Calculated properties

crystal	case	functional	calculated E_g (at the transition state) [eV]
wurtzite GaN with Lu on 8.33% of the cation sites	(0001) film at +3% biaxial strain, one quasi-random Ga44Lu4N48 cell, uniform polarization reversal through the layered hexagonal structure	HSE06 on r2SCAN+rVV10 geometries	2.69